Formula  Symmetry  Case  Method  Remark  Result
bare (0001)-oriented ruthenium surface  -  ordered monolayer of the thiol C6HF5S (R-SH → RS* + ½ H2, R = pentafluorophenyl), 3.97 molecules per nm², 2 per cell  r2SCAN+rVV10 on rev-vdW-DF2 geometries  this kind of calculation missed its lab check; such changes were mostly too negative  work function shift relative to the uncoated surface -0.18 eV
interstitial oxygen near the interface between amorphous Al2O3 and the underlying amorphous In3GaZn2O8  -  6.2 Å into the amorphous In3GaZn2O8 from interface 2, bonded to 1 In + 2 O at charge +2, bonded to 2 In + 1 Zn at charge -2  HISS  one site in one model; the defect moves or rebonds away from this site; not converged with the cell's size; its depth differs with its charge; the same calculation in HSE06 missed its lab check  effective U for charge state -1 -0.60 eV
hydroxyl-covered (0001) face of hexagonal La2O3 with an areal density of 10.0 OH nm⁻²  -  reaction O-H* + O-La(OH)2* → (O)2La(OH)* + H2O (condensation; following O-H* + LaCp3 → O-La(C5H5)2* + CpH and then O-La(C5H5)2* + H2O → O-La(C5H5)(OH)* + CpH and then O-La(C5H5)(OH)* + H2O → O-La(OH)2* + CpH; the grafted La is bonded to one O and two OH of the surface), 1.20 nm² cell  transition-state theory on r2SCAN+rVV10  not checked against measurements; the products lie above the transition state  lg(k/s⁻¹) at 100 °C 3.7; lg(k/s⁻¹) at 200 °C 5.3; lg(k/s⁻¹) at 300 °C 6.3; lg(k/s⁻¹) at 400 °C 7.0
first transition state in the aqueous cleavage of the Si-N bond of Si(NH2)2F-N(SiH3)2 (a cluster model of silicon nitride) by HO2⁻ (keeping its O-O bond)  -  3 further explicit waters, etchant at 1 mol/L, associative path; at this point: Si-O forms and H transfer  B3LYP-D4/C-PCM  -  Si–N_LG distance (LG: leaving group) 1.744 Å; absolute value of the imaginary frequency 93 cm^-1; internuclear distance of the nascent Si–O bond 2.294 Å; forming bond–leaving group bond angle 86 degrees
ZnF2 surface with (110) orientation  -  ligand transfer F* + HCOOH → HCOO* + HF, which hands HCOO to a top Zn atom (originally bonded to 5 F), 1.65 nm² cell  rev-vdW-DF2//r2SCAN+rVV10  not checked against measurements  binding energy of the reactant on the surface before reaction (negative if bound) -1.22 eV; energy change from the separated reactants to the products as adsorbed, desorption not included -0.67 eV; reaction energy from the separated reactants to the separated products, in the surface's lowest form found -0.49 eV
4H-silicon carbide  P63mc  C(i)–S(C) center, 4H polytype, charge +1, spin 1/2, on the hexagonal site of C, about C1 symmetry, nucleus: Si with 4 C at 1.73 to 1.89 Å, 1.73 Å from the atom with the most spin  DD-PBE0 on HSE06 geometries  -  Voronoi atomic spin population ρ 0.020 electrons
a Si vacancy near the interface of nitrided SiO2 on the polar faces of 4H-SiC  -  3.2 Å into the 4H-SiC from interface 1, the Si face, (0001), of 4H-SiC against nitrided SiO2, at a site bonded to 4 C  DFT (r2SCAN)  one site in one model; the defect moves or rebonds away from this site; a broken-symmetry spin state; the same calculation in HSE06 missed its lab check  effective U for charge state -1 0.45 eV
wurtzite ZnS with 50% Cd on the cation sublattice  -  stress-free, one quasi-random Zn24Cd24S48 cell  hybrid DFT (HSE06)  not checked against measurements  vL along c at constant D 5.08 km/s